| Formula | Case | Theory | Remark | Result |
|---|---|---|---|---|
| clean (110) surface of tungsten | H2O adsorbed on a full inhibitor layer of (diethylamino)trimethylsilane (bound by SiMe3(NEt2) → SiC7H18N* + ½ H2; 2.0 per nm²), supercell area 1.48 nm², p_gas = 10 Pa | transition-state theory on r²SCAN+rVV10 | this method missed its lab check on layers' densities and losses | log10 of the equilibrium fractional coverage by the intact molecule, ignoring reactions (250 °C) -8.7 |
| clean (111) surface of copper | reaction Ru(tmm)(CO)3 → Ru(CO)3* + tmm* (Ru(tmm)(CO)3 = tricarbonyl(trimethylenemethane)ruthenium) at a full inhibitor layer of octylphosphonic acid (bound by OctPO3H2 → PC8H18O3* + ½ H2; 5.4 per nm²), supercell area 1.48 nm², p_gas = 10 Pa | transition-state theory on r²SCAN+rVV10 | not checked against measurements; a structure isn't fully relaxed; a surface atom is drawn up, over an unknown barrier; from a constrained structure, not a true saddle; its electronic state is in doubt; the inhibitors move aside, over an unknown barrier; with estimated vibrations | Arrhenius activation energy of the reaction from the adsorbed state (250 °C) 4.66 eV; log10 of the prefactor of the reaction from the adsorbed state in s⁻¹ (250 °C) 13.3; log10 of the rate constant of the reaction from the adsorbed state in s⁻¹ (250 °C) -31.6; log10 of the reaction probability per collision (250 °C) -47.0 |
| Cu2O(100) with 5.6 bridging OH per nm² (a model of copper's native oxide), carrying the product of Mo(cht)(CO)3 → Mo(cht)(CO)2* + CO | reaction Mo(cht)(CO)2* + H2 → Mo(cht)(CO)(H2)* + CO, 1.43 nm² periodic slab model | rev-vdW-DF2//r²SCAN+rVV10 | not checked against measurements | reaction energy (from the separated reactants to the adsorbed products) 1.10 eV; reaction energy (from the separated reactants to the separated products) 1.49 eV; desorption energy of the gaseous product 0.39 eV |
| bare (100) face of TiN | MoO2Cl2 adsorbed on a full inhibitor layer of butanoic acid (bound by nPrCOOH → C4H7O2* + ½ H2; 5.6 per nm²), less one molecule per cell,, 1.78 nm² periodic slab model | r²SCAN+rVV10 | it binds more strongly between the inhibitors; the adsorbed precursor is ionized, so this holds only at about one per cell | shortest distance from the molecule's O to an inhibitor's H 2.33 Å; height of the precursor's Mo above the undisturbed layer's top heavy atom 1.6 Å; net Bader charge of the adsorbed molecule -0.46 e |